Calculated properties

With GGA-PBEsol, we obtain for Ru3PtCu2Al6 (I4mm, #107) (remark: doubtful: the cell and its end members may not have kept one structure) a mixing energy relative to Ru2CuAl3 and Pt2CuAl3 in the P4/mmm structure of -23.39 meV per atom.